{"compound": "TaRuCu4", "space_group": "F-43m", "method": "LDA", "average DOS within approximately ±0.4 eV of the Fermi level [states/eV per atom]": 0.615}
{"compound": "Ba5InGa2", "space_group": "I4/mcm", "system": "neutral O interstitial, 32-atom cell", "method": "r2SCAN", "average DOS within approximately ±0.4 eV of the Fermi level [states/eV per atom]": 0.933}